We ran r2SCAN+rVV10 on a neutral Cu antisite on the Te site (Cu<sub>Te</sub>) (next to 1 Cu, 1 Hg and 2 In) in CuHgInTe<sub>3</sub> in No. 8 (36-atom cell, μ<sub>i</sub> = μ<sub>i</sub>(pure element)) (remark: doubtful) and found that its formation enthalpy is 2.7 eV.
When a neutral vacancy on the Si sublattice (V<sub>Si</sub>) in Ti<sub>5</sub>Si in No. 155 (Ti-rich environment, 24 atoms per supercell) is calculated with LDA (remark: doubtful: it includes the strain energy of another functional's geometry), the formation enthalpy is 2.6 eV.
We ran HSE06 on a neutral Pd vacancy in Ba2Pd3In in R-3m (24-atom cell, from the pure elements) (remark: doubtful: it includes the strain energy of another functional's geometry) and found that its formation enthalpy is 1.5 eV.
We ran r2SCAN on a neutral vacancy on the Co sublattice (V<sub>Co</sub>) (6-fold site) in Ba<sub>2</sub>La<sub>2</sub>Co<sub>4</sub>O<sub>11</sub> in No. 47 (38-atom cell, μ<sub>i</sub> = μ<sub>i</sub>(pure element)) (remark: doubtful) and found that its formation enthalpy is 2.4 eV.
We ran PBEsol on a neutral vacancy on the Fe sublattice (V<sub>Fe</sub>) in Zr<sub>4</sub>FeCu<sub>3</sub> in No. 123 (32-atom cell, μ<sub>i</sub> = μ<sub>i</sub>(pure element)) and found that its formation enthalpy is 1.0 eV.
When a neutral vacancy on the In sublattice (V<sub>In</sub>) (site 4 of 4) in CaLa<sub>2</sub>In<sub>9</sub> in No. 123 (24-atom cell, μ<sub>i</sub> = μ<sub>i</sub>(pure element)) is calculated with PET-OMAD-S (machine-learned potential), the formation enthalpy is 1.0 eV.
When a neutral Ni vacancy (site 1 of 4) in Sc3Ni8In in R3m (36-atom cell, from the pure elements) is calculated with PBEsol (remark: doubtful: it relaxed to a cell whose proportions differ from the given one's by over 8%), the formation enthalpy is 1.6 eV.
When a neutral Ti antisite on the Sn site (Ti<sub>Sn</sub>) (site 2 of 3) in TiSn<sub>3</sub>S<sub>2</sub>Se<sub>6</sub> in No. 156 (36-atom cell, μ<sub>i</sub> = μ<sub>i</sub>(pure element)) is calculated with LDA (remark: doubtful: it includes the strain energy of another functional's geometry), the formation enthalpy is -1.9 eV.
We ran r2SCAN+D3(BJ) on neutral interstitial H (H<sub>i</sub>) in Ba<sub>2</sub>Pt<sub>3</sub>Zn<sub>6</sub> in No. 157 (33-atom cell, μ<sub>i</sub> = μ<sub>i</sub>(pure element)) and found that its formation enthalpy is -0.3 eV.
When a neutral Ag antisite on the Al site (Ag<sub>Al</sub>) (site 1 of 3) in Ba<sub>2</sub>Ag<sub>3</sub>ZnAl<sub>4</sub> in No. 115 (40-atom cell, μ<sub>i</sub> = μ<sub>i</sub>(pure element)) is calculated with optPBE-vdW (remark: doubtful: it includes the strain energy of another functional's geometry), the formation enthalpy is 0.3 eV.
We ran OFR2 on a neutral vacancy on the Ir sublattice (V<sub>Ir</sub>) (site 3 of 3) in Ti<sub>4</sub>Ir<sub>3</sub> in No. 2 (Ti-rich environment, 28 atoms per supercell) (remark: doubtful: it includes the strain energy of another functional's geometry) and found that its formation enthalpy is 0.3 eV.
We ran r2SCAN+D3(BJ)-ATM on a neutral vacancy on the I sublattice (V<sub>I</sub>) (site 1 of 2) in AgI in No. 186 (I-rich environment, 32 atoms per supercell) (remark: doubtful: it includes the strain energy of another functional's geometry) and found that its formation enthalpy is 3.0 eV.
We ran r2SCAN on a neutral Te vacancy (site 2 of 2) in Zn2STe in R3m (32-atom cell, from the pure elements) and found that its formation enthalpy is 3.0 eV.
When a neutral Ti antisite on the Ta site (Ti<sub>Ta</sub>) in TiTaCo<sub>2</sub> in No. 123 (32-atom cell, μ<sub>i</sub> = μ<sub>i</sub>(pure element)) is calculated with HSE06 (remark: doubtful: it includes the strain energy of another functional's geometry), the formation enthalpy is -0.2 eV.
We ran r2SCAN on neutral interstitial Ag (Ag<sub>i</sub>) in cubic BaSi<sub>2</sub> (Ba-rich environment, 48 atoms per supercell) and found that its formation enthalpy is 2.5 eV.
We ran vdW-DF2 on a neutral O interstitial in LiLa2RuO6 in P21/c (40-atom cell, from the pure elements) (remark: not the ground state; doubtful: it includes the strain energy of another functional's geometry) and found that its formation enthalpy is 2.1 eV.
When a neutral Ir antisite on the Pt site (Ir<sub>Pt</sub>) (next to 2 Ir and 10 Pt) in IrPt<sub>7</sub> in No. 225 (Pt-rich environment, 32 atoms per supercell) is calculated with PET-OMAD-S (machine-learned potential), the formation enthalpy is -0.1 eV.
When a neutral vacancy on the N sublattice (V<sub>N</sub>) (site 1 of 3) in Ga<sub>6</sub>N<sub>3</sub>P<sub>2</sub>As in No. 6 (24-atom cell, μ<sub>i</sub> = μ<sub>i</sub>(pure element)) is calculated with HSE06 (remark: doubtful: it includes the strain energy of another functional's geometry), the formation enthalpy is 2.4 eV.
We ran PBEsol on neutral interstitial H (H<sub>i</sub>) in LiScAs<sub>2</sub>O<sub>7</sub> in No. 5 (33-atom cell, μ<sub>i</sub> = μ<sub>i</sub>(pure element)) and found that its formation enthalpy is 0.7 eV.
When a neutral Zr-on-In antisite in Zr6PdIn in Pm-3 (32-atom cell, from the pure elements) is calculated with HSE06 (remark: doubtful: it includes the strain energy of another functional's geometry), the formation enthalpy is 1.8 eV.
When a neutral vacancy on the Pd sublattice (V<sub>Pd</sub>) in MgHf<sub>3</sub>Pd<sub>4</sub> in No. 123 (32-atom cell, μ<sub>i</sub> = μ<sub>i</sub>(pure element)) is calculated with PBEsol, the formation enthalpy is 2.3 eV.
When a neutral vacancy on the Al sublattice (V<sub>Al</sub>) in BaAl<sub>2</sub>Se<sub>2</sub>Te<sub>2</sub> in No. 66 (28-atom cell, μ<sub>i</sub> = μ<sub>i</sub>(pure element)) is calculated with SevenNet-l3i5 (machine-learned potential), the formation enthalpy is 2.9 eV.
When a neutral In antisite on the Sb site (In<sub>Sb</sub>) (next to 1 Al and 3 In) in In<sub>3</sub>Al<sub>3</sub>P<sub>4</sub>Sb<sub>2</sub> in No. 1 (24-atom cell, μ<sub>i</sub> = μ<sub>i</sub>(pure element)) is calculated with HSE06 (remark: doubtful: it includes the strain energy of another functional's geometry), the formation enthalpy is 1.9 eV.
We ran mBEEF on a neutral Cu vacancy in CuSbSe in Pnma (24-atom cell, from the pure elements) (remark: doubtful: it includes the strain energy of another functional's geometry) and found that its formation enthalpy is 0.2 eV.